Calculated properties

With r2SCAN meta-GGA, we obtain for trigonal NiGeIrO<sub>6</sub> in P-31c a Weiss temperature of -481 K.

Calculations on cubic V<sub>6</sub>FeSi in Pm-3 with r2SCAN meta-GGA yield an elastic tensor component C<sub>11</sub> of 359 GPa, an elastic tensor component C<sub>12</sub> of 109 GPa and an elastic tensor component C<sub>44</sub> of 89.4 GPa.

Calculations on Ba2SrNbO6 in P21/c with r2SCAN meta-GGA yield a Bader partial charge averaged over Ba sites of 1.59 e, a Bader partial charge averaged over Sr sites of 1.59 e, a Bader partial charge averaged over Nb sites of 2.86 e and a Bader partial charge averaged over O sites of -1.27 e.

With r2SCAN meta-GGA, we obtain for La2MnRhSi4 in Amm2 a shear modulus G of 64.9 GPa, a Young's modulus of 161 GPa, a Poisson's coefficient ν of 0.24, a theoretical density of 5.94 g/cm^3, a bulk modulus B of 105 GPa and a universal anisotropy index A^U of 0.18.

With r2SCAN+rVV10, we obtain for orthorhombic CH<sub>3</sub>N<sub>5</sub> in P2<sub>1</sub>2<sub>1</sub>2<sub>1</sub> a Bader partial charge averaged over C sites of 1.67 e, a Bader partial charge averaged over H sites of 0.51 e and a Bader partial charge averaged over N sites of -0.64 e.

Calculations on Na5TbMo4O16 in I41/a with r2SCAN shifted to the HSE06 gap yield an index of refraction at 589 nm for light polarized perpendicular to the c-axis of 1.94 and a n<sub>c</sub>(589 nm) of 1.95.

Calculations on orthorhombic HfAu<sub>3</sub> in Pmmn with r2SCAN meta-GGA yield a formation energy from the elements of -0.51 eV per atom.

With r2SCAN meta-GGA, we obtain for orthorhombic MgZrZnAl in Pmmm (remark: metallic, and in good metals electrons carry most of the heat) a B/G of 1.39, a speed of sound (longitudinal) of 6.04 km/s, a transverse speed of sound of 3.66 km/s, an average elastic wave velocity v<sub>m</sub> of 4.05 km/s, a Debye temperature θ<sub>D</sub> of 460 K and a glass limit of κ<sub>lat</sub> of 1.1 W m⁻¹ K⁻¹.

Calculations on cubic EuGaF<sub>6</sub> in Fm-3m with r2SCAN meta-GGA yield a VB1–VB2 splitting in the spin channel of the VBM of 0.00 eV and a separation of the valence-band edges of the two spin channels of 1.41 eV.

Calculations on orthorhombic HfTiZn<sub>3</sub> in Cmcm with r2SCAN meta-GGA yield a ⟨μ<sub>spin</sub>(Ti)⟩ including induced moments of 0.66 μ_B.

Calculations on orthorhombic Mg<sub>2</sub>Pt<sub>4</sub>In<sub>3</sub> in Cmce with r2SCAN meta-GGA yield a formation energy from the elements of -0.59 eV per atom.

Calculations on tetragonal Hf<sub>3</sub>Pt<sub>4</sub>Bi<sub>2</sub>Sb<sub>2</sub> in I-42m with r2SCAN meta-GGA yield a magnitude of the Sb quadrupole coupling constant of 137 MHz and a highest zero-field quadrupole resonance frequency of the Sb nuclei of 41.2 MHz.

Calculations on BaSrPt2 in P-6m2 with r2SCAN meta-GGA yield a mean atomic volume of 29.1 Å³/atom.

With r2SCAN meta-GGA, we obtain for tetragonal LaZn<sub>2</sub>Ge in P4/mmm a colour parameter L* of 87, a CIELAB a* (+ red, − green) of -3, a CIE b* of 7 and a metric chroma C*<sub>ab</sub> of 7.

Calculations on monoclinic SrFe<sub>2</sub>(SO<sub>3</sub>)<sub>4</sub> in P2/m with r2SCAN+U yield an elastic tensor component C<sub>46</sub> of -3.4 GPa.

With r2SCAN+rVV10, we obtain for trigonal Rb<sub>3</sub>SrCu<sub>2</sub>Cl<sub>9</sub> in P-3m1 a d<sub>NN</sub>(Cu–Cl) of 2.39 angstrom, a d<sub>NN</sub>(Sr–Cl) of 2.78 angstrom and a d<sub>NN</sub>(Rb–Cl) of 3.47 angstrom.